Within PET-OMat-S+D3(BJ) (machine-learned potential), a neutral arsenic vacancy (VAs) (site 5 of 6) in indium gallium aluminum arsenide InGa₂Al₃As₆ (Pm, no. 6) (24-atom simulation cell, with respect to the elemental phases) is found to have a formation enthalpy of 2.24 eV. CdPbSSe (R3m) was studied in TPSS, where its calculated widest band gap in the vicinity of the Fermi level equals 0.725 eV and its calculated electronic gap between occupied and empty levels equals 0.725 eV. Within r²SCAN, a two-dimensional crystal of nickel gallium sulfide (P3̄m1, no. 164) (layer number N = 1) (remark: not the ground state) is found to have a net spin moment of 0.29 Bohr magnetons per atom. A substitutional fluorine impurity at the oxygen site (FO) (4-fold site) in ordered SrZr₀.₅Ti₀.₅O₃ (I4/m, no. 87) (16.7% F substitution) was studied in GGA-PBEsol (remark: doubtful: the moment doesn't fit the electron count, so bands are partly filled on this k-mesh), where its net spin magnetization integrated over the cell equals 0.691 μB and its largest atomic spin magnetic moment equals 0.347 μB. Within PET-OMat-S (machine-learned potential), intermetallic Li₃GdAg₄ (Im3̄m, no. 229) is found to have a mean atomic volume of 19.6 Å³/atom. Within r²SCAN, Cl substituting for S (next to 1 Nb and 2 W) in a sheet of NbW2S6 (1 in 30) (remark: doubtful) is found to have a vacuum work function of 5.89 eV. Within GGA-PBE, a (110)-oriented surface of intermetallic Hf₂PtCu (P4/mmm, no. 123) (film thickness 7.0 Å) is found to have an average nearest-neighbor distance of 2.786 angstrom, a height difference between the highest and lowest nuclei in the film of 4.693 angstrom and a minimum distance between any two atoms of 2.715 angstrom. Within PBE+D3(BJ), a substitutional cadmium impurity at the indium site (CdIn) (site 3 of 5) in intermetallic La₃In₈Pb (Pmmm, no. 47) (12.5% Cd substitution) (remark: doubtful) is found to have an average DOS within approximately ±0.4 eV of the Fermi level of 0.482 states/eV per atom. Within GGA-PBEsol, a (112̄0)-oriented surface of intermetallic HfLiGa (P6̄m2, no. 187) (film thickness 11.0 Å) is found to have a calculated band gap Eg of 0.00 eV. Within RPBE+D3, a neutral Bi vacancy (site 3 of 3) in Bi3SbTe6 (P1) (30-atom cell, from the pure elements) (remark: doubtful: it includes the strain energy of another functional's geometry) is found to have a formation enthalpy of 2.16 eV. A substitutional boron impurity at the germanium site (BGe) (site 3 of 5) in ordered Si₀.₅Ge₂.₅N₄ (Pm, no. 6) (on 1 of 10 sublattice sites) was studied in PET-OMat-S+D3(BJ) (machine-learned potential), where its energy of substitution equals 0.11 eV. Within GGA-PBEsol, SnSi₂O₆ (C222, no. 21) (remark: doubtful: the cell and its end members may not have kept one structure) is found to have a mixing enthalpy with respect to P6422 SiO₂ and P6422 SnO₂ of 1.502 meV atom⁻¹.